According to transition-state theory on optB88-vdW//r2SCAN+rVV10 (no better than guessing on published processes), the initial uptake of MoCl5 after the inhibitor (dimethylamino)trimethylsilane (100 Pa; a layer with a one-molecule gap in each cell wherever it stays) on disordered RuO2 layer on Ru(0001), with 3.8 OH per nm² (a model of ruthenium's native oxide) versus amorphous SiO2 with 4.1 OH per nm² (10 Pa precursor partial pressure) (remark: r2SCAN+rVV10 missed its lab check on sticking probabilities; first steps on ideal surfaces, not a film's selectivity; one patch of a glass that a learned potential made; the limits are for a further step that takes 1 s or no time; the slab has a lower form; this approach missed its lab check on selectivity; uptake on oxidised Ru may be too low) has a lower limit of the base-10 logarithm of the rate of uptake on oxidised Ru relative to that on SiO$_{2}$ at 250 °C of 0.7 and an upper limit of the common logarithm of the ratio of the uptake rate on oxidized ruthenium to that on SiO$_{2}$ at 250 °C of 5.6.